compound; symmetry; system; functional; remark; result; experiment
NiAl; P4/nmm; using the NiCu cell parameters; GGA-PBEsol; -; "density of electronic states g(E) within roughly 0.2 eV on either side of the Fermi level 0.498 states/eV per atom; average vF 5.333 10⁵ m/s; direction-averaged Drude plasma frequency 6.524 eV; Drude plasma frequency for light polarized in the basal plane 6.978 eV; ωp ∥ c 5.505 eV; ρ × λ (directional average) 7.118 10⁻¹⁶ Ω m²"; -
TiNbO4; P-4m2; P = 6 GPa; PW91; -; "density of electronic states g(E) within roughly 0.2 eV on either side of the Fermi level 0.697 states/eV per atom; electron spin polarization in an energy window around EF 86.31 %; maximum atom-resolved spin moment 0.458 Bohr magnetons"; -
NiCuAl3; P3m1; -; GGA-PBE; -; "density of electronic states g(E) within roughly 0.2 eV on either side of the Fermi level 0.203 states/eV per atom; direction-averaged Drude plasma frequency 5.668 eV; Drude plasma frequency for light polarized in the basal plane 5.957 eV; ωp ∥ c 5.038 eV; ρ × λ (directional average) 14.39 10⁻¹⁶ Ω m²; ρ0λ within the basal plane 13.14 10⁻¹⁶ Ω m²"; -
IrPtSi2; P21/m; -3.6% biaxial strain in the (001) plane, other dimensions held; GGA-PBE; -; "density of electronic states g(E) within roughly 0.2 eV on either side of the Fermi level 0.125 states/eV per atom; E(ε) − E(0) 63.77 meV atom⁻¹; direction-averaged in-plane stress σip (positive for tension) -20.77 GPa"; -
HfZr2NbN4; R3m; +1.5% uniaxial strain along [0001], other dimensions held; r²SCAN; -; "density of electronic states g(E) within roughly 0.2 eV on either side of the Fermi level 0.356 states/eV per atom; E(ε) − E(0) 3.285 meV atom⁻¹; uniaxial stress (+ tensile, − compressive) 6.237 GPa"; -
CdZn9; Amm2; +0.75% biaxial strain in the (001) plane; r²SCAN; doubtful: the k-mesh, or the interpolation on it, may be too coarse; density of electronic states g(E) within roughly 0.2 eV on either side of the Fermi level 0.231 states/eV per atom; -
ZrIr4Ag; F-43m; -; GGA-PBEsol; -; density of electronic states g(E) within roughly 0.2 eV on either side of the Fermi level 1.087 states/eV per atom; -
VTa; R-3m; -; LDA; -; "density of electronic states g(E) within roughly 0.2 eV on either side of the Fermi level 1.803 states/eV per atom; average vF 3.672 10⁵ m/s"; -
MoNbAg2Al4; Pmm2; ε_biax = -2.4% in the (100) plane; GGA-PBEsol; -; "density of electronic states g(E) within roughly 0.2 eV on either side of the Fermi level 0.616 states/eV per atom; E(ε) − E(0) 8.776 meV atom⁻¹; direction-averaged in-plane stress σip (positive for tension) -3.779 GPa"; -
MnFePtNi; Pmmm; -; WC; -; "density of electronic states g(E) within roughly 0.2 eV on either side of the Fermi level 1.136 states/eV per atom; electron spin polarization in an energy window around EF -33.83 %; maximum atom-resolved spin moment 3.272 Bohr magnetons"; -
L12 TiPt3; -; -; GGA-PBE; doubtful; density of electronic states g(E) within roughly 0.2 eV on either side of the Fermi level 0.374 states/eV per atom; -
BaSrBi2Sb2; Cm; -; r2SCAN+D3(BJ); -; density of electronic states g(E) within roughly 0.2 eV on either side of the Fermi level 0.461 states/eV per atom; -
ReAg; Cmmm; -; vdW-DF2; -; "density of electronic states g(E) within roughly 0.2 eV on either side of the Fermi level 0.945 states/eV per atom; average vF 4.821 10⁵ m/s"; -
simple cubic Ge; -; -; GGA-PBEsol; -; "density of electronic states g(E) within roughly 0.2 eV on either side of the Fermi level 0.458 states/eV per atom; average vF 14.48 10⁵ m/s; polycrystalline shear modulus in the Voigt-Reuss-Hill approximation 26.16 GPa; E_VRH 70.86 GPa; c11 175.6 GPa; c12 33.95 GPa"; "Ge (Fd-3m): Young's modulus = 132 GPa; Ge (cubic, Fd-3m): shear modulus = 53.82 GPa (298 K)"
TaSiC2; P6_3mc; P = 5 GPa; rev-vdW-DF2; -; density of electronic states g(E) within roughly 0.2 eV on either side of the Fermi level 0.337 states/eV per atom; -
In5N2As3; R3m; -; GGA-PBEsol; -; density of electronic states g(E) within roughly 0.2 eV on either side of the Fermi level 0.151 states/eV per atom; -